First-principles data

* one adsorbed Ag atom on an Pt(100) substrate: RPBE (remark: the same calculation in r2SCAN+rVV10 missed its lab check on metal adatoms) adsorption energy from the free atom (negative if bound) -2.466 eV
* Al(iPr-amd) adsorbed on Al/Cu-terminated η2-CuAl(001) (axes b < c < a), iPr-amd: N,N'-diisopropylacetamidinate: rev-vdW-DF2 (remark: this method missed its lab check) formation energy (against Al(s), CH4(g), NH3(g) and H2(g)) 5.11 eV
* hexagonal La2O3 (space group P-3m1), Y on La's site, charge +1, spin 1/2, about C1 symmetry, nucleus: O with 1 Y at 2.26 Å and 3 La at 2.38 to 2.52 Å, 2.96 Å from the atom with the most spin: HSE06 isotropic ¹⁷O hyperfine coupling a -6.92 MHz, axial ¹⁷O hyperfine coupling b (A∥ = a + 2b) -9.22 MHz, quadrupole coupling eQVzz/h of ¹⁷O -1.49 MHz, field-gradient asymmetry η 0.13, net spin on the atom (in its Voronoi cell) 0.052 electrons, net s spin on the atom (in its PAW sphere) 0.001 electrons
* anatase TiO2 supercell of 16 formula units with 1 Bi and 1 Ta substituting for Ti, most stable of the configurations tested, unstressed, P1 space group: PBEsol (remark: not checked against measurements) lowest zone-center optical phonon (48-atom cell, no LO-TO splitting) 52 cm-1, highest zone-center optical phonon (48-atom cell, no LO-TO splitting) 893 cm-1
* amorphous In-Ga-Zn-O (In:Ga:Zn = 1:4:1), random O atom, defects: none: LAK with a full core hole on r2SCAN geometries (remark: such values missed their lab check; a learned potential made the glass) centroid of the O K-edge absorption (over 528 to 548 eV, with 1 eV broadening, calibrated to ZnO's measured peak, highest of 64 sites) 539.42 eV, scatter (1σ) of the centroid of the O K-edge absorption (over 64 sites) 0.25 eV, centroid of the O K-edge absorption (over 528 to 548 eV, with 1 eV broadening, calibrated to ZnO's measured peak, mean over the 12 sites where it's bonded to 2 Ga and 1 Zn) 538.69 eV, centroid of the O K-edge absorption (over 528 to 548 eV, with 1 eV broadening, calibrated to ZnO's measured peak, mean over the 14 sites where it's bonded to 3 Ga) 538.86 eV, centroid of the O K-edge absorption (over 528 to 548 eV, with 1 eV broadening, calibrated to ZnO's measured peak, mean over the 3 sites where it's bonded to 3 Ga and 1 Zn) 538.74 eV, centroid of the O K-edge absorption (over 528 to 548 eV, with 1 eV broadening, calibrated to ZnO's measured peak, mean over the 15 sites where it's bonded to 1 In and 2 Ga) 538.64 eV
* H_i at the Si3N4/GaN interface for both polarities of GaN, Si3N4 on N-face GaN(000-1), interface 2, 4.9 Å deep in the GaN, 1 N neighbours for q = +1, 3 Ga for q = -1: r2SCAN (remark: one site in one model; the same calculation in HSE06 missed its lab check) effective correlation energy U (charge 0) -2.24 eV
* alpha-quartz GeO2 (space group P3121), Al on Ge's site next to interstitial H, charge +1, spin 1/2, about C1 symmetry, nucleus: H with 1 O at 0.99 Å, part of the defect, 3.78 Å from the atom with the most spin: DD-PBE0 on HSE06 geometries (remark: HSE06, which gave the structure, may spread the hole too far) isotropic ¹H hyperfine coupling a -0.25 MHz, axial ¹H hyperfine coupling b (A∥ = a + 2b) 1.23 MHz, net spin on the atom (in its Voronoi cell) 0.000 electrons
* alpha-quartz SiO2, vacancy–P complex (Vac(Si)–P(Si)), M_tot = 1 μ_B at q = -2, M_tot = 0 μ_B at q = -3, metastable state at q = -2: HISS (remark: one charge is never the lowest (negative U); an unsure charge correction; this method missed its lab check) transition level above valence band (-2/-3) 5.59 eV, transition level below conduction band (-2/-3) 3.39 eV
* pre-reactive complex of the abstraction Al(C2H5)3 + F → Al(C2H4)(C2H5)2 + HF in the gas phase, spin-1/2 state: PBE0-D3(BJ)//ωB97X-D3(BJ) (remark: not checked against measurements) enthalpy at 298 K relative to the separated reactants -386.6 kJ/mol
* Si dangling bond with two Ge back bonds and one Si back bond near the interface between a HfO2/SiO2 stack and Si0.75Ge0.25(001) strained to the Si lattice constant, 0.6 Å into the Si0.75Ge0.25 from interface 4, the lower (001) face of Si0.75Ge0.25 against SiO2, total charge 0, reaction: Si-H + H2O → Si-OH + H2: r2SCAN + transition-state theory with a kT/h prefactor (remark: one path at one site in one model; not checked against measurements) log10 of the zero-point-corrected forward rate per second (at 125 °C) -5.1, log10 of the zero-point-corrected forward rate per second (at 400 °C) 2.5, log10 of the zero-point-corrected reverse rate per second (at 125 °C) -8.9, log10 of the zero-point-corrected reverse rate per second (at 400 °C) 0.3
* an antiparallel bilayer of GeI2 sliding from AbC AcB to AbC BaC stacking, sites lettered from the bottom, anions in capitals: r2SCAN+rVV10 (remark: not checked against measurements) 2D elastic constant C11 of one layer 28.7 N/m, 2D elastic constant C12 of one layer 6.8 N/m
* the aqueous cleavage of the Al-O bond of AlCl2(H2O)-OAl(OH)2(H2O) (a cluster model of Al2O3) by OH⁻, 3 further explicit waters, etchant at 1 mol/L, hydrolysis: ωB97M-V/C-PCM//B3LYP-D4 (remark: this method missed its lab check; includes the metal's uptake of water; the metal may hold too few waters; forms with a further bridge, which can be much lower, were left out) Gibbs energy of the reactant complex relative to the separated reactants (25 °C) -117.9 kJ/mol, Gibbs energy of the transition state relative to the separated reactants (Al-O breaks, 25 °C) -80.4 kJ/mol, Gibbs energy of the product complex relative to the separated reactants (25 °C) -109.2 kJ/mol
* β-Ga2O3 (space group C2/m) doped with 1.6×10²¹ cm⁻³ Pb (4.17% substitution on the Ga sublattice), periodically repeated neutral dopants, site with 6 O neighbors and point symmetry m, r2SCAN lattice constants of the pristine host, no SOC: r2SCAN (remark: not checked against measurements; another form is close in energy, and other methods may prefer it; its carriers are neither clearly free nor bound) magnetic moment per dopant 0.96 μB, magnetic moment on Pb 0.32 μB, magnetic moment on Pb's neighbors 0.56 μB
* clean c-TaN(100) with a distorted structure, C atom (bonded to N and 3 C; one of 2 alike) of intact adsorbed W(NtBu)2(NMe2)2, adsorbed at a surface density of 0.65 × 10¹⁴ per cm²: r2SCAN ΔSCF on r2SCAN+rVV10 geometries (remark: not checked against measurements; the thin slab distorts; the surface is metastable, as it has a lower form; the slab is probably too thin, so it may be 0.4 eV off; at best metastable, as a reacted form is lower; a bond of the surface opens; the hole is probably overscreened in this small cell; a charge-transfer final state, so the main line may lie higher) core-level C 1s binding-energy shift (relative to C bonded to N and 3 C in gaseous W(NtBu)2(NMe2)2, after adding the adsorbate-free surface's work function) -0.90 eV, final-state (screening) part of the C 1s shift (relative to C bonded to N and 3 C in gaseous W(NtBu)2(NMe2)2, after adding the adsorbate-free surface's work function) -1.35 eV
* bare Ru(0001), one impact of a neutral 75 eV Ar atom, incident along the normal, on a line that passes 0.77 Å from Ru at the top and 1.30 Å from Ru 2.0 Å below the top, slab at 0 K: RPBE on r2SCAN geometries (remark: not checked against measurements; not converged with the k-mesh; one trajectory, not a mean) lasting energy change (of the relaxed slab and whatever left it, at rest, over the untouched slab and the free projectile) 6.20 eV
* non-crystalline Ga-Zn oxide of metal composition Ga:Zn = 2:1, O atom (bonded to 2 Ga and 1 Zn; 2.69 Å from the defect) at an O vacancy holding two H (charge 0; as two H on metals; the missing O was bonded to 2 Ga and 2 Zn; nearest metals Ga at 2.2 Å, Ga at 2.4 Å, Zn at 2.5 Å, Zn at 2.6 Å and Ga at 3.6 Å): LAK on r2SCAN geometries (remark: such values missed their lab check; a learned potential made the glass) quadrupole coupling C_Q of ¹⁷O 5.19 MHz